Compound; Symmetry; Case; Method; Remark; Result
rhombohedral HfSi5N8; No. 166; cell parameters taken from GeSi5N8; GFN1-xTB (tight binding); doubtful; electron band mass 2.91 m0
tetragonal V3Nb2C5; No. 139; -; PET-MAD-S 1.6 (machine-learned potential); -; bulk modulus B 251 GPa
rhombohedral YAlO3 (yttrium orthoaluminate); No. 167; [0001] axis strained uniaxially by -3.6%; HSE06@PBE; -; calculated band-gap energy 6.81 eV
B1 strontium selenide; -; -; PET-MAD-S 1.6+D3(BJ) (machine-learned potential); -; "speed of sound (longitudinal, polycrystalline) 4.390 km s⁻¹; transverse wave speed cT in a polycrystalline solid 2.629 km s⁻¹; Debye temperature (elastic) 277.9 K"
α-lithium aluminate; -; +1.5% (0001) biaxial strain, out-of-plane dimension fixed; r2SCAN+D3(BJ); -; directional harmonic mean hole mass ⟨1/mh*⟩⁻¹ 1.764 m0
monoclinic ordered GaAs0.75Sb0.25; No. 8; -; PET-OMAD-S (machine-learned potential); -; cell volume per atom 24.1 Å^3/atom
monoclinic Mo3Mn3IrPd; No. 6; -; LDA; -; ΔHf 0.00 eV atom⁻¹
tetragonal WO3 (tungsten trioxide); No. 113; under uniaxial strain of +1.5% in the [110] direction, other dimensions fixed; MACE-MPA-0 (machine-learned potential); -; lowest q = 0 optical phonon frequency ν_opt (minus sign if imaginary) 50.35 1/cm